Calculated properties

Calculations on the etch step (*Ge)2(*GeH)Ge• + CF4(g) → (*Ge)2(*GeH)GeF + CF3(g) (the dangling bond taking F from CF4) on (2×1)-reconstructed Ge(100) surface with each dimer atom capped by a single H (1.28 nm² surface cell) with r2SCAN+rVV10 (remark: not checked against measurements) yield an adsorption energy E_ads before reaction (negative = exothermic) of -0.20 eV, a reaction energy ΔEr (free reactants → free products) of 0.67 eV, an energy change on forming the adsorbed products from the separated reactants of 0.49 eV and a desorption energy of the gas-phase product of 0.18 eV.

Calculations on the reaction N-H* + LaCp3 → N-La(C5H5)2* + CpH (first ligand exchange) on NH2/NH-terminated β-Si3N4(0001) (6.0 and 6.0 nm⁻², respectively) (1.50 nm² supercell) with RPBE//r2SCAN+rVV10 (remark: not checked against measurements) yield an adsorption energy E_ads of the reactant (negative = exothermic) of 0.51 eV, a reaction energy after byproduct desorption, relative to the separated reactants of 1.54 eV, an E(separated products) − E(separated reactants) at the best site found of 1.11 eV, a pre-desorption reaction energy E_rxn (vs. separated reactants) of 1.99 eV and a desorption energy E_des of the gaseous product of -0.46 eV.

With rev-vdW-DF2//r2SCAN+rVV10, we obtain for the reaction In-O-H* + Ti(OMe)4 → In-O-Ti(OMe)3* + MeOH (next cycle's ligand exchange; following O-H* + InMe3 → O-InMe2* + CH4 and then O-InMe2* + H2O → O-InMe(OH)* + CH4 and then O-InMe(OH)* + H2O → O-In(OH)2* + CH4; the grafted In is bonded to one O and one OH of the surface) on α-cristobalite SiO2(101) with 4.9 single silanols per nm² (1.63 nm² cell) (remark: not checked against measurements; the starting surface has a lower form) an adsorption energy E_ads of the reactant (negative = exothermic) of -1.81 eV, a reaction energy after byproduct desorption, relative to the separated reactants of -0.35 eV, an E(separated products) − E(separated reactants) at the best site found of -0.85 eV, a pre-desorption reaction energy E_rxn (vs. separated reactants) of -1.42 eV and a desorption energy E_des of the gaseous product of 1.06 eV.

Calculations on the reaction Si-H* + Sb(OEt)3 → Si-Sb(OEt)2* + EtOH (ligand exchange on a hydrogen-ended surface) on Si(100)-2×1 with both atoms of every dimer capped by a single H (1.18 nm² surface cell) with rev-vdW-DF2//r2SCAN+rVV10 (remark: not checked against measurements) yield an E_ads before reaction (negative = bound) of -0.54 eV, a net reaction energy including product desorption, from separated reactants to separated products of -0.33 eV and a pre-desorption reaction energy, from separated reactants to adsorbed products of 0.09 eV.

With HSE06-D3(BJ)//r2SCAN+rVV10, we obtain for the reaction NH3(g) + C2H5* → NH2* + C2H6(g) (exchange with a surface group; the molecule's H atom bonds to the surface group's C atom, and the rest of the molecule stays on the surface) at a surface Al atom on otherwise uncovered AlN(10-10) (an adjacent nitrogen terminated by hydrogen, lateral cell area 1.23 nm²) (remark: not checked against measurements) an adsorption energy E_ads of the reactant (negative = exothermic) of -2.04 eV, a reaction energy after byproduct desorption, relative to the separated reactants of -0.98 eV, a pre-desorption reaction energy E_rxn (vs. separated reactants) of -1.50 eV and a desorption energy E_des of the gaseous product of 0.52 eV.

Calculations on the etch step (*GeCl)(*Si)2SiCl + HCl(g) → (*GeCl)(*Si)SiCl2 + *SiH (HCl breaking the Si-Si back bond) on Si0.5Ge0.5(100)-(2×1), with one Cl on each dimer atom (at the Si that starts bonded to Cl at 2.05, Si at 2.34, Si at 2.36 and Ge at 2.47 Å, whose 2.36 Å bond breaks, 1.22 nm² cell) with r2SCAN+rVV10 (remark: not checked against measurements; one random arrangement of the alloy) yield an adsorption energy E_ads before reaction (negative = exothermic) of -0.17 eV and a ΔE (separated reactants → product) of -0.08 eV.

Calculations on the reaction SiH3(NSi2H6) → SiH3* + NSi2H6* (dissociative adsorption) on clean monoclinic HfO2(-111) (1.31 nm² supercell) with RPBE//r2SCAN+rVV10 (remark: not checked against measurements) yield an adsorption energy E_ads of the reactant (negative = exothermic) of 0.26 eV and a product energy relative to the isolated reactants of -0.37 eV.

Calculations on the reaction NH3(g) + CH3* → NH2* + CH4(g) (exchange with a surface group; the molecule's H atom bonds to the surface group's C atom, and the rest of the molecule stays on the surface) at a surface Ga atom on otherwise clean GaN(10-10), strained by +1.5% in its plane (a neighbouring N bears H, 1.35 nm² cell) with HSE06-D3(BJ)//r2SCAN+rVV10 (remark: not checked against measurements) yield an E_ads before reaction (negative = bound) of -1.62 eV, a net reaction energy including product desorption, from separated reactants to separated products of -0.29 eV and a pre-desorption reaction energy, from separated reactants to adsorbed products of -0.21 eV.

Calculations on the reaction O-H* + Ta(NtBu)(NEt2)3 → O-Ta(NtBu)(NEt2)2* + HNEt2 (first ligand exchange) on α-Al2O3(0001), hydroxylated, 15.3 bridging OH groups/nm² (1.37 nm² surface cell) with rev-vdW-DF2//r2SCAN+rVV10 (remark: not checked against measurements) yield an E_ads before reaction (negative = bound) of -1.09 eV, a net reaction energy including product desorption, from separated reactants to separated products of -0.66 eV, an energy of the separated products relative to the separated reactants, at the best site found of -1.60 eV and a pre-desorption reaction energy, from separated reactants to adsorbed products of -0.10 eV.

Calculations on the reaction Si2H6(g) → SiH3* + SiH3* (dissociative adsorption) at the two atoms of one dimer (bare As and bare As) on clean β2(2×4)-reconstructed GaAs(001) (dimer of the uppermost layer, lateral cell area of 2.55 nm²) with rev-vdW-DF2//r2SCAN+rVV10 (remark: not checked against measurements) yield an E_ads before reaction (negative = bound) of -0.45 eV and a reaction energy ΔE, separated reactants → product of 0.78 eV.

Calculations on the reaction GaCl3(g) → GaCl2* + Cl* (dissociative adsorption; GaCl2 goes to the P atom and Cl to the In atom) at two top atoms that face each other across a trough (bare In and bare P) on InP(110) clean surface (1.47 nm² surface cell) with r2SCAN+rVV10 (remark: not checked against measurements) yield an E_ads before reaction (negative = bound) of -2.54 eV and a ΔE_rxn from the separated reactants to the product, at the most favourable site found of -0.82 eV.